compound	case	functional	remark	result
interstitial O near the interface of amorphous HfO2 on amorphous InGaZn4O7	2.4 Å into the amorphous HfO2 from interface 1, bonded to 3 Hf + 1 O at charge +2, bonded to 4 Hf at charge -2	DFT-r2SCAN	one site in one model; the glass itself may hold the carrier; includes a wider rearrangement of the stack; the defect moves or rebonds away from this site; not converged with the cell's size; the same calculation in HSE06 missed its lab check	transition level above valence band of amorphous InGaZn4O7 (0/-2) 1.20 eV
C_O near the a-Al$_2$O$_3$/a-InGaZn$_4$O$_7$ interface	distance from interface 1 into the amorphous InGaZn$_4$O$_7$: 1.9 Å	DFT-HSE06	one site in one model; one charge is only metastable; the glass itself may hold the carrier; includes a wider rearrangement of the stack; this method missed its lab check	transition level above valence band of amorphous InGaZn4O7 (+2/+1) 2.77 eV